{"compound": "SrAs2Sc2O7", "space_group": "R32, No. 155", "method": "r²SCAN+D3(BJ)", "remark": "without LO-TO splitting", "maximum zone-center phonon frequency (no LO-TO splitting) [cm⁻¹]": 856}